Computed values

According to rev-vdW-DF2, the band of the umbrella of CH3 bonded to Si (3 modes per cell) at the reacting site before the step O-SiMe3* + SiH2Cl2 → O-SiH2Cl* + SiMe3Cl (earlier: SiMe3(NMe2) binds at O-H and loses NMe2 as HNMe2) on α-cristobalite SiO$_{2}$(101) slab bearing 4.9 single silanols (≡Si-OH) per square nanometer of surface (1.6 nm² surface cell) (remark: such values missed their lab check in r2SCAN+rVV10) has a harmonic vibrational frequency (intensity-weighted average) of 1243 cm-1.

According to PBE0-D3(BJ)//ωB97X-D3(BJ), the product complex of the gas-phase protolysis Ru(Me-amd)2(CO)2 + H2O2 → Ru(Me-amd)(OOH)(CO)2 + HMe-amd (singlet; HMe-amd: N,N'-dimethylacetamidine, Me-amd: N,N'-dimethylacetamidinate) (remark: not checked against measurements) has a 298 K enthalpy referenced to the isolated reactants of -62.3 kJ mol⁻¹.

According to RPBE//r2SCAN+rVV10, the etch step (*Ge)GeF3 + H2O(g) → *GeH + GeF3(OH)(g) (H2O breaking the last Ge-Ge back bond; once the site has reacted with 2 F2) on Ge(111) with a monolayer of F (one on each outermost Ge atom) (cell area 1.25 nm²) (remark: not checked against measurements; an adsorbed atom starts beneath the surface; may include the relief of strain in an etched pit; other bonds change too) has a reaction energy from separated reactants to separated products of -0.62 eV, a ΔE (separated reactants → adsorbed products) of -0.36 eV and a desorption energy E$_{des}$ of the volatile product of -0.25 eV.

According to DD-PBE0 on HSE06 geometries, a Nb–O defect pair (Nb$_{Zr}$–O$_{i}$) in monoclinic ZrO$_{2}$ (charge 0, spin 1/2, about C1 symmetry, nucleus: Nb with 7 O at 1.92 to 2.39 Å, part of the defect, 3.72 Å from the atom with the most spin) (remark: not checked against measurements; this charge is never the stable one) has a C$_{Q}$(⁹³Nb) of -82.6 MHz.

At the DFT-HSE06 level, a N–N defect pair (N$_{O}$–N$_{O}$) in anatase TiO$_{2}$ (charge -1, spin 1/2, about C1 symmetry, nucleus: N with 3 Ti at 1.96 to 2.05 Å, part of the defect and with the most spin) (remark: this charge is never the stable one) shows a site-projected net spin of p character (PAW sphere) of 0.494 electrons.

At the RPBE//rev-vdW-DF2 level, CH3CH2I adsorbed on Rh(111) precovered with 6.0 Cl per nm² (1.01 nm² cell) (remark: the same calculation in rev-vdW-DF2 missed its lab check on clean surfaces) shows an adsorption energy, with more negative values meaning stronger binding of 0.04 eV and an adsorption energy difference from the bare surface (positive if weaker) of 0.35 eV.

At the DFT-r2SCAN level, a Zn atom (bonded to 4 O; 3.91 Å from the defect) at an O vacancy (charge 0; the missing O was bonded to 1 In and 2 Zn; nearest metals Zn at 1.4 Å, Zn at 1.7 Å, In at 1.9 Å, Zn at 3.4 Å and Zn at 3.5 Å) in amorphous In-Zn-O with In:Zn = 1:1 (remark: not checked against measurements; a learned potential made the glass; with the core hole its sign may differ) shows an initial-state chemical shift of the Zn 1s binding energy from its mean in the defect-free film of -0.25 eV and a Zn 1s binding energy shift in the initial-state approximation, relative to the same atom without the defect of -0.01 eV.

According to r2SCAN+rVV10//rev-vdW-DF2, CH$_{3}$CH(CH$_{3}$)OH* → CH$_{3}$CH(CH$_{3}$)O* + H* on Mo(110) already carrying 2.7 × 10¹⁴ CH$_{2}$CHCH$_{2}$/cm² (supercell area of 1.12 nm²) (remark: the same calculation in rev-vdW-DF2 missed its lab check on clean surfaces' barriers; the barrier may be too high, as the path starts above the reactants' lowest state; any barrier to entering the layer is left out) has an apparent activation energy relative to the gas-phase reactant of -0.30 eV.

At the rev-vdW-DF2 level, the IrSi(011) slab with one H atom substituted at the Ir site 3.5 Å below its Si-terminated surface (b shortest, a intermediate, c longest axis, H at the side of the vacancy, vacancy formation counted) (remark: this method missed its lab check on pure metals) shows an E$_{subst}$(H_Ir) relative to ½ H$_{2}$(g) and Ir(s) of 1.52 eV.

According to r2SCAN on r2SCAN+rVV10 geometries, a surface Hf atom (bonded to 7 O and F; 5.5 Å below the adsorbate-free surface's top heavy atom) beside intact adsorbed HfI4 on fluorinated monoclinic HfO$_{2}$($\bar{1}$11) surface (18.3 F/nm²) (surface coverage 0.76 nm⁻²) (remark: the surface is metastable, as it has a lower form; at best metastable, as a reacted form is lower; a bond of the surface opens) has a Hf Bader charge (ground state) of 2.66 e and a Hf Bader charge (core-hole state, incl. hole charge) of 2.82 e.

According to PBEsol with spin-orbit coupling, 1L AlInS$_{3}$ (α-In$_{2}$Se$_{3}$ prototype, bottom→top S-Al-S-In-S) (reversed state with the fourfold cation uppermost, in-plane lattice held at the polar value, polar state having the fourfold cation beneath) (remark: not checked against measurements) has a valence band maximum at the K point with respect to the top-surface vacuum level of -5.558 eV and a conduction band edge at Γ with respect to the vacuum level above the slab of -3.920 eV.

At the DFT-r2SCAN level, an O atom (bonded to 4 Zn; 2.60 Å from the defect) at interstitial H (charge -1; as H on metal; nearest metals Zn at 1.7 Å, In at 1.9 Å, Zn at 2.7 Å, Zn at 2.8 Å and Zn at 3.0 Å) in amorphous In-Zn oxide (In:Zn = 1:5) (remark: not checked against measurements; a learned potential made the glass; usually not the lowest form at this charge; includes a lasting rearrangement of the glass; without the cell's charged background, about 0.2 eV higher per unit of positive charge; with the core hole its sign may differ) shows an initial-state chemical shift of the O 1s binding energy from its mean in the defect-free film of -0.15 eV and an O 1s binding energy shift in the initial-state approximation, relative to the same atom without the defect of -0.03 eV.